- tetragonal Ag5MgCa in No. 119, cadmium-for-magnesium substitution (CdMg), on 1 of 4 sublattice sites: r2SCAN lattice constant a 7.166 Å, lattice constant c 5.416 Å, mean distance from the doped site to its 10 nearest neighbours 2.903 Å, change in volume per atom 0.396 %
- tetragonal ScYSb in No. 129, (100) facet, slab thickness = 6.4 Å: HSE03 computed band gap 0.00 eV
- 2H-tantalum diselenide in No. 194, niobium-for-tantalum substitution (NbTa), on 1 of 8 sublattice sites: rev-vdW-DF2 (remark: doubtful: the cells may differ in a second way, such as a distortion that only some of them made, so their differences needn't come from the stated change) density of states within about 0.4 eV of the Fermi level 0.655 states/eV per atom
- Rb4SSe in R-3m: PET-MAD-S 1.6 (machine-learned potential) energy of formation -1.25 eV per atom
- MnNi5, (10-10) film, about 7 Å thick ({11-20} on the underlying hexagonal axes), with Pd for the outermost Ni: vdW-DF-cx work function 4.79 eV
- trigonal InAgAu2Sb in No. 156: r2SCAN energy of formation -0.05 eV per atom
- tetragonal Al5NiMo2 in No. 123, neutral nickel on the aluminum site (NiAl) (next to 8 Al and 4 Mo), 32-atom supercell, referenced to the pure elements: LDA (remark: doubtful: it includes the strain energy of another functional's geometry) defect formation energy 1.04 eV
- monoclinic MoHfSb4 in No. 8, tin-for-antimony substitution (SnSb) (next to 3 Hf and 2 Mo), on 1 of 32 sublattice sites: HSE06 substitution energy 0.63 eV
- MgAu4CuAl2 in R-3m: EAM (force field) elastic constant C11 143.2 GPa, elastic constant C12 90.27 GPa, elastic constant C13 72.20 GPa, elastic constant C33 139.3 GPa, elastic constant C44 4.98 GPa
- MAX-phase niobium gallium carbide, (11-20) facet, slab thickness = 4.7 Å: r2SCAN work function 3.61 eV
- cubic AlRuVTa in No. 216, neutral tantalum vacancy (Vac_Ta), supercell of 32 atoms: r2SCAN (remark: doubtful: the moment doesn't fit the electron count, so bands are partly filled on this k-mesh) computed gap between filled and empty levels 0.000 eV
- monoclinic Ga2InP3 in No. 3, neutral oxygen at an interstitial site (O_i), supercell of 24 atoms: DD-PBE0 computed widest gap near the Fermi level 1.837 eV, computed gap between filled and empty levels 1.837 eV